DFT results

- silicon, vacancy paired with substitutional carbon, charge +1, spin 1/2, about C3v symmetry, nucleus: Si with 1 C at 1.91 Å and 3 Si at 2.38 to 2.41 Å, 1.91 Å from the atom with the most spin, mean of 3 alike: HSE06 (remark: sensitive to the k-mesh; the isotropic part lacks core polarization) A_iso(²⁹Si) 34.1 MHz, ²⁹Si dipolar hyperfine coupling T (A∥ = a_iso + 2T) 0.81 MHz